{"compound": "hydroxylated (101) surface of α-cristobalite SiO2, 4.9 OH nm⁻², all single silanols", "system": "reaction O-InMe2* + O3 → O-InMe(OOOMe)* (oxidant's insertion; following O-H* + InMe3 → O-InMe2* + CH4; the grafted In is bonded to one O and one OH of the surface), surface supercell of 1.63 nm²", "method": "transition-state theory on RPBE//r2SCAN+rVV10", "remark": "not checked against measurements; one determinant describes ozone poorly", "log10 of the rate in s⁻¹ per unoccupied site for gas-phase reactant at 1 Torr crossing the barrier at 400 °C": 2.7}
{"compound": "silicon (100)-(2×1) with a single chlorine on each dimer atom", "system": "etch step (*Si)2(*SiCl)GeCl + HCl(g) → (*Si)(*SiCl)GeCl2 + *SiH (HCl breaking the Ge-Si back bond; Ge in place of the reacting Si atom), cell area 1.18 nm²", "method": "transition-state theory on HSE06-D3(BJ)//r2SCAN+rVV10", "remark": "r2SCAN+rVV10 missed its lab check on barriers; a lower path may exist", "base-10 logarithm of the forward rate per unoccupied site in s⁻¹, from the gas at 1 Torr, 25 °C": -23.5, "base-10 logarithm of the forward rate per unoccupied site in s⁻¹, from the gas at 1 Torr, 250 °C": -12.3, "base-10 logarithm of the forward rate per unoccupied site in s⁻¹, from the gas at 1 Torr, 600 °C": -6.1, "log10 of the rate constant (s⁻¹) from the adsorbed state at 25 °C": -17.4, "log10 of the rate constant (s⁻¹) from the adsorbed state at 250 °C": -5.1}